Calculated properties

Compound & System & Functional & Remark & Result \\
\hline
α-cristobalite SiO2(101) with 4.9 single silanols per nm² & etch step (*NH)2(*O)SiF + HF(g) → (*NH)2SiF2 + *OH (HF breaking the Si-O back bond; NH in place of two of the site's O neighbours), 1.63 nm² cell & transition-state theory on HSE06-D3(BJ)//r²SCAN+rVV10 & r2SCAN+rVV10 missed its lab check on barriers & log₁₀[r(1 Torr, 25 °C)/s⁻¹] for reaction from the gas phase (r per free site) -17.9; log₁₀[r(1 Torr, 250 °C)/s⁻¹] for reaction from the gas phase (r per free site) -9.3; log₁₀[r(1 Torr, 600 °C)/s⁻¹] for reaction from the gas phase (r per free site) -4.7; log base 10 of the per-second reaction rate constant of the adsorbed species at 25 °C -17.8; log base 10 of the per-second reaction rate constant of the adsorbed species at 250 °C -5.1; log base 10 of the per-second reaction rate constant of the adsorbed species at 600 °C 1.7 \\
coincidence interface of Al-terminated θ-CuAl2(001) with two sheets of graphene & matched at 3:20 surface cells, rotated by 15°, graphene strained by 3.5% and -0.4% & RPBE+D4 & the same calculation in r2SCAN missed its lab check; an idealized interface; the partner is strained, as a thick film wouldn't be; a lower structure may exist; its dispersion energy is unsure & work of adhesion 0.37 J m-2 \\
gaseous Sb(OMe) & name: methoxoantimony & ωB97M-V//ωB97X-D3(BJ) & - & ΔE for cation relaxation from the neutral equilibrium structure -0.20 eV; anion relaxation energy (E$_{relaxed}$ − E$_{neutral}$ geometry) -0.08 eV \\
CHCHCHCHC* + O* → CHCCHCHC* + OH* on Ni(111) & - & r²SCAN+rVV10//rev-vdW-DF2 & not checked against measurements & surface reaction energy ΔE, each adsorbate in its own cell -0.05 eV \\
β-Si$_3$N$_4$(0001) with 6.0 × 10^14 cm⁻² NH$_2$ and 6.0 × 10^14 cm⁻² NH & etch step (*N)SiF3 + NH3(g) → *NH + SiF3(NH2)(g) (NH3 breaking the last Si-N back bond; once the site has reacted with 2 HF), 1.50 nm² cell & RPBE//r²SCAN+rVV10 & not checked against measurements & adsorption energy E$_{ads}$ prior to reaction, with negative values for exothermic adsorption -0.21 eV; E$_{rxn}$, isolated reactants to isolated products -0.40 eV; reaction energy from the separated reactants to the separated products, at the best site found -0.46 eV \\
dissociative ionization of gaseous SbCl$_5$ into SbCl$_4$ + Cl⁺ + 2 e⁻ by electron impact & - & ωB97M-V//ωB97X-D3(BJ) & not checked against measurements & thermochemical onset at 0 K 15.39 eV \\
H-covered GaN(0001) & reaction AlCl3(g) + H* → AlCl2* + HCl(g) (exchange with a surface group; the molecule's Cl atom bonds to the surface group's H atom, and the rest of the molecule stays on the surface) at a surface Ga atom, H on three top atoms in four, 1.05 nm² cell & ωB97M-V//r²SCAN+rVV10 & not checked against measurements & activation barrier relative to an intermediate 1.56 eV; E$_{TS}$ relative to separated reactants -0.45 eV; activation energy of the reverse reaction starting from an intermediate 1.11 eV; E$_a$,overall incl. desorption (largest energy increase from any state to a later one) 2.03 eV \\
wurtzite-type Al$_{0.75}$Sc$_{0.25}$N with boron substituted on 8.33% of the cation sites & (0001) film at -3% biaxial strain, one quasi-random Al32Sc12B4N48 cell, single domain & DFT (r2SCAN) & not checked against measurements & piezoelectric coefficient e$_{33}$ 1.40 C m⁻²; piezoelectric coefficient e$_{31}$ -0.67 C m⁻²; piezoelectric coefficient e$_{15}$ -0.53 C m⁻²; e31,f -1.23 C m⁻² \\
MoB-type WB & r2SCAN structure & HSE06 + Boltzmann transport with a constant relaxation time & the same calculation in r2SCAN missed its lab check on Hall coefficients for a constant mean free path & initial slope dρ_H/dB of the ordinary Hall resistivity for B ∥ a at 295 K (negative if electron-like) -1.11 ×10⁻¹⁰ m³/C; low-field ordinary R$_H$ (295 K, H ∥ c) -0.354 ×10⁻¹⁰ m³/C; ordinary ⟨R$_H$⟩ (295 K, B → 0, orientation average) -0.858 ×10⁻¹⁰ m³/C \\
gas-phase dissociative ionization e⁻ + Ru(allyl)2 → Ru(allyl)⁺ + allyl + 2 e⁻ & - & PBE0-D3(BJ)//ωB97X-D3(BJ) & not checked against measurements; a ground state's spin is unsure & thermochemical onset at 0 K 9.55 eV \\
MoI$_3$/Mo(110) adsorption system & - & detailed balance with unit sticking on RPBE//rev-vdW-DF2 & the same calculation in rev-vdW-DF2 missed its lab check on binding energies; a bond is so stretched that an adsorbate may be little more than its pieces; some starts fell apart, so it may be short-lived & log10 k$_{des}$(200 °C) in s⁻¹ -33.7; log10 k$_{des}$(300 °C) in s⁻¹ -24.6; log10 k$_{des}$(400 °C) in s⁻¹ -18.2 \\
amorphous InGaZnO$_4$ & interstitial H (charge 0; as H on metal; nearest metals Zn at 1.8 Å, Ga at 2.5 Å, Ga at 2.6 Å, Ga at 2.8 Å and Zn at 2.9 Å) & HSE06 on r²SCAN geometries & not checked against measurements; a learned potential made the glass; the structure isn't a minimum in HSE06; this form is never the stable one in HSE06 & standard deviation of the full EPR spectrum due to In, Ga and H hyperfine splittings 20.3 mT; standard deviation of the full EPR spectrum due to In, Ga and H hyperfine splittings excluding the largest-contributing nucleus 3.4 mT; spin-density participation ratio normalised to a cell of about 170 atoms 0.027 \\
hydroxylated α-Al$_2$O$_3$(0001) with a bridging OH density of 15.3 nm⁻² & band of the bend of OH bonded to two Al (the 2nd highest in wavenumber of 3 such; one mode per cell) at the reacting site before the step O-H* + HfCl4 → O-HfCl3* + HCl, 1.4 nm² cell & rev-vdW-DF2 & such values missed their lab check in r2SCAN+rVV10; less sure, as it couples to atoms that were held & band position (harmonic approximation) 794 cm⁻¹ \\
monoclinic P21/c Hf$_{0.5}$Zr$_{0.5}$O$_2$ with 6.25% cation-site La doping and 1.56% of O sites vacant for charge compensation & clamped to the polar phase's (001) plane at +3% biaxial strain, in its own lowest orientation, one quasi-random Hf15Zr15La2O63 cell & DFT-PBEsol & not checked against measurements & shortest edge length of the pseudo-cubic unit cell 5.121 angstrom; intermediate pseudocubic lattice parameter 5.212 angstrom; max(a$_{pc}$, b$_{pc}$, c$_{pc}$) 5.429 angstrom \\
gas-phase reaction Sb(NiPr2)3 → SbH(NiPr2)2 + iPrN=CMe2 & - & r²SCAN-D4//PBE0-D3(BJ) & not checked against measurements & heat of reaction at 298 K (ΔH, negative if exothermic) 56.8 kJ/mol \\
gaseous Zn(Me-amd)2 & name: bis(N,N'-dimethylacetamidinato)zinc & r²SCAN-D4//ωB97X-D3(BJ) & not checked against measurements & VIE 6.56 eV; adiabatic ionization potential 6.59 eV \\